## As3PTe6 [Cm, no. 8]
mBEEF results
remark: doubtful: it includes the strain energy of another functional's geometry
heat of formation: 0.1 eV/atom